Calculated properties

Within optB88-vdW, MnOsAl in P4/nmm, #129 (uniaxially strained by +1% along [100]) is found to have a theoretical electronic band gap of 0.00 eV.